Calculated properties

| Formula | Symmetry | System | Method | Heat of formation [eV per atom] |
|---|---|---|---|---|
| Ni₄Y₃As₄ | No. 71 | - | DFT-r2SCAN | -1.03 |
| TiPt | P4/nmm | no spin | DFT-r2SCAN | -0.84 |